Calculated properties

| compound | symmetry | functional | remark | energy of mixing from CaYAgTe3 and CaYAuTe3 in the Cmcm structure [meV/atom] |
|---|---|---|---|---|
| orthorhombic Ca$_{2}$Y$_{2}$AgAuTe$_{6}$ | Amm2, No. 38 | hybrid DFT (HSE06) | doubtful: it includes the strain energy of another functional's geometry | -0.440 |